DFT results

| Crystal | Case | Method | Remark | Result |
|---|---|---|---|---|
| H-passivated Ge(001)-(2×1) | reaction GeH2(g) + H* → GeH3* (insertion in a surface bond) at a surface Ge atom, lateral cell area of 2.56 nm² | HSE06-D3(BJ)//r2SCAN+rVV10 | not checked against measurements | adsorption energy of the reactant before it reacts (negative values mean binding) -1.12 eV; energy of the product relative to the separated reactants -2.44 eV |
| hydroxylated α-cristobalite SiO2(101) with 4.9 single silanols per nm² | reaction La-O-H* + Hf(NMe2)4 → La-O-Hf(NMe2)3* + HNMe2 (next cycle's ligand exchange; following O-H* + LaCp3 → O-La(C5H5)2* + CpH and then O-La(C5H5)2* + H2O → O-La(C5H5)(OH)* + CpH and then O-La(C5H5)(OH)* + H2O → O-La(OH)2* + CpH; the grafted La is bonded to two O and two OH of the surface), lateral cell area of 1.63 nm² | r2SCAN+rVV10 | not checked against measurements; other bonds change too | adsorption energy of the reactant before it reacts (negative values mean binding) -2.69 eV |
| H-passivated Si(001)-(2×1) | reaction SiHCl3(g) + H* → SiHCl2* + HCl(g) (exchange with a surface group; the two bonds swap partners) at a surface Si atom, lateral cell area of 2.36 nm² | r2SCAN+rVV10 | not checked against measurements | adsorption energy of the reactant before it reacts (negative values mean binding) -0.30 eV; energy of reaction between isolated reactants and isolated products 0.60 eV; ΔE_rxn from the separated reactants to the adsorbed products, prior to desorption 0.45 eV; ΔE_des of the gaseous product 0.15 eV |
| (100) surface of Si0.5Ge0.5 whose dimers each carry OH on silicon and H on germanium, on alternate sides of the row | etch step (*Ge)(*GeH)(*Si)Si(OH) + HCl(g) → (*Ge)(*GeH)(*Si)SiCl + H2O(g) (HCl replacing OH), central Si, starting bonds to O/Si/Ge/Ge = 1.66/2.36/2.40/2.47 Å, dissociation of the 1.66 Å bond, 1.22 nm² per cell | RPBE//r2SCAN+rVV10 | not checked against measurements; one random arrangement of the alloy | ΔE_ads prior to reaction (< 0 when bound) -0.15 eV; E(separated products) − E(separated reactants) -0.23 eV; ΔE (separated reactants → adsorbed products) -0.10 eV; E_des of the gaseous product -0.14 eV |
| (2×1)-O/Mo(110) with 1/2 ML of O at 3-fold sites | reaction H2S → SH* + H* (dissociative adsorption), lateral cell area of 1.12 nm² | RPBE//r2SCAN+rVV10 | not checked against measurements | adsorption energy of the reactant before it reacts (negative values mean binding) -0.11 eV; energy of the product relative to the separated reactants -0.47 eV; energy of reaction from isolated reactants to product, at the best site identified -1.02 eV |
| clean GaAs(001) with α-type c(4×4) reconstruction | reaction PH3(g) → PH2* + H* (dissociative adsorption; PH2 goes to the Ga atom and H to the As atom) at the two atoms of one dimer (bare Ga and bare As), middle dimer in its block, cell area 1.28 nm² | HSE06-D3(BJ)//r2SCAN+rVV10 | not checked against measurements | adsorption energy of the reactant before it reacts (negative values mean binding) -0.91 eV; energy of the product relative to the separated reactants -0.59 eV |
| β-Si3N4(0001) with 6.0 surface NH2 and 6.0 surface NH species per square nanometre | reaction Mo(CO)6 → Mo(CO)5* + CO (neutral ligand's displacement), lateral cell area of 1.50 nm² | rev-vdW-DF2//r2SCAN+rVV10 | not checked against measurements | adsorption energy of the reactant before it reacts (negative values mean binding) -0.33 eV; energy of reaction between isolated reactants and isolated products 0.43 eV; reaction energy ΔE, separated reactants → separated products, at the most favorable site found 0.19 eV; ΔE_rxn from the separated reactants to the adsorbed products, prior to desorption 0.32 eV; ΔE_des of the gaseous product 0.11 eV |
| m-HfO2(-111) surface with mixed hydroxylation, 2.3 bridging and 2.3 terminal OH per nm² | reaction O-H* + AlMe3 → O-AlMe2* + CH4 (first ligand exchange), lateral cell area of 1.31 nm² | ωB97M-V//r2SCAN+rVV10 | not checked against measurements | adsorption energy of the reactant before it reacts (negative values mean binding) -2.16 eV; energy of reaction between isolated reactants and isolated products -3.11 eV; reaction energy ΔE, separated reactants → separated products, at the most favorable site found -3.35 eV; ΔE_rxn from the separated reactants to the adsorbed products, prior to desorption -3.24 eV; ΔE_des of the gaseous product 0.13 eV |
| clean Si(001)-(2×1) surface with one As substituted just below the reaction site | reaction Si2H6(g) → Si2H5* + H* (dissociative adsorption) at the two atoms of one dimer (bare Si and bare Si), lateral cell area of 2.36 nm² | r2SCAN+rVV10 | not checked against measurements | adsorption energy of the reactant before it reacts (negative values mean binding) -0.58 eV; energy of the product relative to the separated reactants -2.37 eV |
| wurtzite ZnO(0001) with a bridging hydroxyl coverage of 5.6 OH/nm² | reaction O-ZnEt* + H2O → O-Zn(OH)* + C2H6 (co-reactant's ligand exchange; following O-H* + ZnEt2 → O-ZnEt* + C2H6; the grafted Zn is bonded to one O and one OH of the surface), lateral cell area of 1.08 nm² | ωB97M-V//r2SCAN+rVV10 | not checked against measurements; the polar slab has an unscreened field | adsorption energy of the reactant before it reacts (negative values mean binding) -1.13 eV; energy of reaction between isolated reactants and isolated products -0.95 eV; ΔE_rxn from the separated reactants to the adsorbed products, prior to desorption -1.32 eV; ΔE_des of the gaseous product 0.37 eV |
| H-precovered 4H-SiC(0001) surface with bilayer steps, bare only where the reaction needs open sites | reaction SiCl3CH3(g) → SiCl2CH3* + Cl* (dissociative adsorption; SiCl2CH3 goes to the C atom and Cl to the Si atom) at an atom of a step's edge and the lower terrace's nearest (bare C and bare Si), lateral cell area of 2.62 nm² | rev-vdW-DF2//r2SCAN+rVV10 | not checked against measurements | adsorption energy of the reactant before it reacts (negative values mean binding) -0.59 eV; energy of the product relative to the separated reactants -2.28 eV |
| OH-terminated α-Al2O3(0001) with a bridging-OH coverage of 15.3 per nm² | reaction O-SiMe3* + ZnEt2 → O-ZnEt* + SiMe3Et (inhibitor's displacement; following O-H* + SiMe3(NMe2) → O-SiMe3* + HNMe2; the grafted Si is bonded to one O of the surface), lateral cell area of 1.37 nm² | ωB97M-V//r2SCAN+rVV10 | not checked against measurements | adsorption energy of the reactant before it reacts (negative values mean binding) -0.86 eV; energy of reaction between isolated reactants and isolated products -0.01 eV; reaction energy ΔE, separated reactants → separated products, at the most favorable site found -0.31 eV; ΔE_rxn from the separated reactants to the adsorbed products, prior to desorption -0.61 eV; ΔE_des of the gaseous product 0.60 eV |
| bare GaN(11-20) surface | reaction Mg(C5H5)2(g) → MgC5H5* + C5H5* (dissociative adsorption; MgC5H5 goes to the Ga atom and C5H5 to the N atom) at two top atoms that surface each other across a trough (bare Ga and bare N), lateral cell area of 1.14 nm² | ωB97M-V//r2SCAN+rVV10 | not checked against measurements | adsorption energy of the reactant before it reacts (negative values mean binding) -1.98 eV |
| hydroxylated m-ZrO2(-111), OH_br density = 4.5 nm⁻² (br = bridging) | reaction O-Hf(NEtMe)3* + H2O → O-Hf(NEtMe)2(OH)* + HNEtMe (co-reactant's ligand exchange; following O-H* + Hf(NEtMe)4 → O-Hf(NEtMe)3* + HNEtMe; the grafted Hf is bonded to two O of the surface), lateral cell area of 1.33 nm² | RPBE//r2SCAN+rVV10 | not checked against measurements | adsorption energy of the reactant before it reacts (negative values mean binding) -0.51 eV; energy of reaction between isolated reactants and isolated products -1.16 eV; reaction energy ΔE, separated reactants → separated products, at the most favorable site found -1.65 eV; ΔE_rxn from the separated reactants to the adsorbed products, prior to desorption -0.35 eV; ΔE_des of the gaseous product -0.82 eV |